Task: estimate the ωB97X-D3(BJ) result for the complex formed between RuCl2(CO)3 and SiCl3 prior to the gas-phase abstraction yielding RuCl(CO)3 and SiCl4 (S = 1/2).
Answer: Ru-Cl distance (bond that the reaction breaks) 2.29 Å, Ru-Cl Mayer bond order (bond that the reaction breaks) 1.09, Si-Cl distance (bond that the reaction forms) 3.42 Å and Si-Cl Mayer bond order (bond that the reaction forms) 0.00